{"compound": "C32H28CaO14PbS4(010) slab", "space_group": "C2/m, no. 12", "system": "terminated by 2 O (out of C2O2) over S (out of C2S), 2 H, 2 C (out of C2S), 2 C, 2 H, 2 C (out of C2O2) and 2 C, from the bulk band edges", "method": "r2SCAN+rVV10", "CBM depth below vacuum [eV]": 4.79}